Computed values

When RbAuBr2Cl in I4/mmm, No. 139 is calculated with r2SCAN+rVV10 shifted to the HSE06 gap, the onset of direct absorption at 10 per μm is 0.71 eV and the efficiency of an ideal solar cell 0.5 μm thick by direct absorption is 18.2 %.
We ran r2SCAN shifted to the HSE06 gap on Li4GaF7 in F-43m, No. 216 and found that its onset of direct absorption at 10 per μm is 9.59 eV, its direct absorption at 589 nm is 0.00 per μm and its efficiency of an ideal solar cell 0.5 μm thick by direct absorption is 0.0 %.
We ran r2SCAN+U+rVV10 shifted to the HSE06 gap on CrRe2O8 in C2/m, No. 12 and found that its onset of direct absorption at 10 per μm is 1.29 eV and its efficiency of an ideal solar cell 0.5 μm thick by direct absorption is 25.8 %.
We ran r2SCAN+U shifted to the HSE06 gap on BaLaCrTiO6 in F-43m, No. 216 and found that its onset of direct absorption at 10 per μm is 4.16 eV, its direct absorption at 589 nm is 0.00 per μm and its efficiency of an ideal solar cell 0.5 μm thick by direct absorption is 0.1 %.
When KSrIrH6 in F-43m, No. 216 is calculated with r2SCAN shifted to the HSE06 gap, the onset of direct absorption at 10 per μm is 5.49 eV, the direct absorption at 589 nm is 0.00 per μm and the efficiency of an ideal solar cell 0.5 μm thick by direct absorption is 0.0 %.
We ran r2SCAN shifted to the HSE06 gap on MgGeF6 (magnesium hexafluorogermanate) in Fm-3m, No. 225 and found that its onset of direct absorption at 10 per μm is 9.46 eV, its direct absorption at 589 nm is 0.00 per μm and its efficiency of an ideal solar cell 0.5 μm thick by direct absorption is 0.0 %.
When Li13P4N10Br3 in Fm-3m is calculated with r2SCAN shifted to the HSE06 gap, the onset of direct absorption at 10 per μm is 6.75 eV, the direct absorption at 589 nm is 0.00 per μm and the efficiency of an ideal solar cell 0.5 μm thick by direct absorption is 0.0 %.
We ran r2SCAN+rVV10 shifted to the HSE06 gap on KI in Fm-3m and found that its onset of direct absorption at 10 per μm is 5.85 eV, its direct absorption at 589 nm is 0.00 per μm and its efficiency of an ideal solar cell 0.5 μm thick by direct absorption is 0.0 %.
We ran r2SCAN shifted to the HSE06 gap on Fr2TlScF6 in Fm-3m, No. 225 and found that its onset of direct absorption at 10 per μm is 6.56 eV, its direct absorption at 589 nm is 0.00 per μm and its efficiency of an ideal solar cell 0.5 μm thick by direct absorption is 0.0 %.
We ran r2SCAN shifted to the HSE06 gap on double perovskite Ba2DyTaO6 in Fm-3m, No. 225 and found that its onset of direct absorption at 10 per μm is 5.47 eV, its direct absorption at 589 nm is 0.00 per μm and its efficiency of an ideal solar cell 0.5 μm thick by direct absorption is 0.0 %.
We ran r2SCAN shifted to the HSE06 gap on LiTl2InF6 in Fm-3m and found that its onset of direct absorption at 10 per μm is 5.27 eV, its direct absorption at 589 nm is 0.00 per μm and its efficiency of an ideal solar cell 0.5 μm thick by direct absorption is 0.0 %.
When Fr2RbMoF6 in Fm-3m is calculated with r2SCAN+U shifted to the HSE06 gap, the onset of direct absorption at 10 per μm is 8.16 eV, the direct absorption at 589 nm is 0.00 per μm and the efficiency of an ideal solar cell 0.5 μm thick by direct absorption is 0.0 %.
When LaMn3Sc4O12 in Im-3, No. 204 is calculated with r2SCAN+U shifted to the HSE06 gap, the onset of direct absorption at 10 per μm is 4.33 eV, the direct absorption at 589 nm is 0.00 per μm and the efficiency of an ideal solar cell 0.5 μm thick by direct absorption is 0.0 %.
We ran r2SCAN shifted to the HSE06 gap on Rb2BiPaO6 in Fm-3m, No. 225 and found that its onset of direct absorption at 10 per μm is 3.45 eV, its direct absorption at 589 nm is 0.00 per μm and its efficiency of an ideal solar cell 0.5 μm thick by direct absorption is 2.8 %.
When Ag2SO4 in Fd-3m is calculated with r2SCAN shifted to the HSE06 gap, the onset of direct absorption at 10 per μm is 4.81 eV, the direct absorption at 589 nm is 0.00 per μm and the efficiency of an ideal solar cell 0.5 μm thick by direct absorption is 0.2 %.
When Ra2CmSbO6 in Fm-3m, No. 225 is calculated with r2SCAN shifted to the HSE06 gap, the onset of direct absorption at 10 per μm is 5.39 eV, the direct absorption at 589 nm is 0.00 per μm and the efficiency of an ideal solar cell 0.5 μm thick by direct absorption is 0.0 %.